formula	system	functional	shortest distance from the molecule's C to the surface's Cu [Å]	height of the precursor's Ru above the undisturbed layer's top heavy atom [Å]	net Bader charge of the adsorbed molecule [e]
bare Cu(111) surface	tricarbonyl(trimethylenemethane)ruthenium adsorbed on a full inhibitor layer of (dimethylamino)dimethyl(octyl)silane (bound by SiMe2(nOct)(NMe2) → SiC12H28N* + ½ H2; 1.3 per nm²), less one molecule per cell,, simulation cell cross-section 1.48 nm²	r²SCAN+rVV10	2.11	-2.3	-0.76